Simulation summary

Task: estimate the DFT (r2SCAN) result for Cu2Y2S3 [R-3m].
Answer: G 27 GPa and Young modulus 75 GPa